DFT results

Ti2V3Si4 [P21/c] by DFT (r2SCAN) -> reflectivity for light of wavelength 450 nm 45 %, reflectivity for light of wavelength 550 nm 48 %, reflectivity for light of wavelength 633 nm 51 %, reflectivity for light of wavelength 650 nm 51 %
rhombohedral Tb2PtAl6Si4 [R-3m, #166] by DFT (r2SCAN) (remark: metallic, and in good metals electrons carry most of the heat) -> electronic part of the thermal conductivity at 300 K derived from the electrical resistivity via the W–F law 46 W/m-K, bulk modulus divided by modulus of rigidity 1.70, longitudinal wave speed cL 5.67 km s⁻¹, transverse acoustic velocity 3.25 km s⁻¹, mean sound velocity vm 3.61 km s⁻¹, Debye characteristic temperature 400 K, minimum lattice thermal conductivity 0.94 W/m-K
rhombohedral NiTi3Sn2(PO4)6 [R3, #146] by r2SCAN+U -> formation energy relative to the convex hull 4 meV/atom, theoretical density 3.59 g cm⁻³, formation enthalpy with spin-orbit coupling -2.558 eV atom⁻¹
orthorhombic FeCoB [Pmma, #51] by DFT (r2SCAN) -> mean atoms-in-molecules (AIM) charge on Fe 0.60 e, mean atoms-in-molecules (AIM) charge on Co 0.00 e, mean atoms-in-molecules (AIM) charge on B -0.60 e
MgTi2Pd9 [P4/mmm] by DFT (r2SCAN) -> modulus of rigidity (G) 68.6 GPa, Young's modulus 182 GPa, Poisson's ratio σ 0.32, theoretical density 10 g cm⁻³, bulk modulus 172 GPa, AU 1.2
orthorhombic TlPbAlF6 [Imma, #74] by DFT (r2SCAN) -> closest Al–F contact distance 1.79 Å, closest Pb–F contact distance 2.41 Å, closest Tl–F contact distance 2.76 Å
Y2CoRuO6 [P21/c] by r2SCAN+U -> E_f -2.63 eV atom⁻¹
Hf6CO [C2/m] by DFT (r2SCAN) -> bulk modulus B 152 GPa
orthorhombic VF5 [Pnma, #62] by r2SCAN+rVV10 -> E_f -2.94 eV atom⁻¹; vs experiment: VF5 (orthorhombic, Pnma): formation enthalpy = -1481 kJ/mol
Ca2CoSbO6 [P21/c] by hybrid DFT (HSE06) -> theoretical band gap 2.87 eV
Sr4Zn3Ga [Pmm2] by DFT (r2SCAN) -> net spin moment 0.09 μ_B/atom
triclinic C23H16 [P-1, #2] by hybrid DFT (HSE06) -> theoretical band gap 3.45 eV
rhombohedral Tl3Np3ZrS8 [R-3m, #166] by r2SCAN+rVV10 -> net spin moment 0.80 μ_B/atom
monoclinic Ce2Y2CI5 [C2/m, #12] by r2SCAN+rVV10 -> electronic density of states at the Fermi level N(EF) 0.39 per eV per atom
orthorhombic Rh2IrO6 [Pnnm, #58] by DFT (r2SCAN) -> E_f -0.88 eV atom⁻¹
cubic Na6SrI8 [Fm-3m, #225] by r2SCAN+rVV10 -> formation energy relative to the convex hull 7 meV/atom, atomisation energy per atom 2.92 eV atom⁻¹, theoretical density 3.89 g cm⁻³, formation enthalpy with spin-orbit coupling -1.544 eV atom⁻¹
monoclinic RbMn2Br6 [C2/m, #12] by r2SCAN+U+rVV10 -> me* 30.00 m_e
orthorhombic ZnMn2F6 [Pnnm, #58] by r2SCAN+U -> c-axis hole effective mass 11 m_e, hole effective mass along b 20 m_e, a-axis hole effective mass 28 m_e
Cs4Rb2BiSb [P-6m2] by r2SCAN+rVV10 shifted to the HSE06 gap -> long-wavelength index of refraction 2.66, optical dielectric constant 7.07, index of refraction at 589 nm 1.89, static electronic birefringence 0.091, Δn(589 nm) 0.797, absorption threshold for vertical transitions at α = 1 μm⁻¹ 0.87 eV
tetragonal ScNiAu2 [I-4m2, #119] by DFT (r2SCAN) -> unscreened Drude plasma frequency ħω_p 4.43 eV, minimum unscreened plasma energy over polarizations 4.23 eV, lowest volume plasmon energy Ep 10.46 eV, opaque-surface solar absorptance α_sol 46 %, VLT (10 nm film) 18 %, width of the hyperbolic frequency range 0.00 eV
monoclinic K2Nd2US6 [C2/m, #12] by r2SCAN+rVV10 -> abs(ms) on U (SOC, no 4f moments) 1.80 μB
tetragonal La2Mg2Ru [I4/mmm, #139] by DFT (r2SCAN) -> plasma energy 4.34 eV, r.m.s. Fermi speed 5.17 ×10⁵ m/s, electrical resistivity times electron MFP 14.7 ×10⁻¹⁶ Ω m², smallest principal plasma frequency 3.15 eV, largest principal plasma frequency 4.82 eV, best-axis ρλ 12.4 ×10⁻¹⁶ Ω m²
tetragonal La2RhPt3Zn4 [P-4m2, #115] by DFT (r2SCAN) -> volume 19.1 Å³ per atom
Eu2AsI [R-3m] by r2SCAN+rVV10 -> imaginary part of the interband dielectric function at 3 eV 4.9, imaginary part of the interband dielectric function at 5 eV 5.7
trigonal YMgNi2Ga2 [P-3m1, #164] by DFT (r2SCAN) -> E_f -0.50 eV atom⁻¹
monoclinic Rb2AlPu3O12 [C2/m, #12] by r2SCAN+U -> net spin moment 0.00 μ_B/atom
orthorhombic Y4SiSe2 [Cmcm, #63] by r2SCAN+rVV10 -> closest Y–Se contact distance 2.77 Å, closest Y–Si contact distance 2.84 Å
monoclinic C11H14BCoF4 [Cc, #9] by r2SCAN+rVV10 -> formation energy relative to the convex hull 113 meV/atom, atomisation energy per atom 4.80 eV atom⁻¹, theoretical density 1.73 g cm⁻³
monoclinic NaFeW2O8 [P2/c, #13] by r2SCAN+U -> 3d-projected electron count per Fe site in the occupied bands 5.6, occupied Fe 3d band center relative to the valence band maximum -5.62 eV, 5d-projected electron count per W site in the occupied bands 3.0, occupied W 5d band center relative to the valence band maximum -4.03 eV, 2p-projected electron count per O site in the occupied bands 4.9, occupied O 2p band center relative to the valence band maximum -2.48 eV
Ca3Pt4Zn4 [Immm] by DFT (r2SCAN) -> single-crystal elastic constant C11 136 GPa, single-crystal elastic constant C12 87.4 GPa, single-crystal elastic constant C13 67.7 GPa, single-crystal elastic constant C22 122 GPa, single-crystal elastic constant C23 74.1 GPa, single-crystal elastic constant C33 147 GPa
monoclinic IrSbS4 [C2/m, #12] by hybrid DFT (HSE06) -> theoretical smallest direct gap 2.10 eV, theoretical Eg (with SOC) 1.77 eV, theoretical direct band gap with SOC 2.11 eV
tetragonal Ta2NbIn [P4/mmm, #123] by DFT (r2SCAN) -> 5p-projected electron count per In site in the occupied bands 2.4, EF-referenced center of mass of the occupied In 5p partial DOS -3.06 eV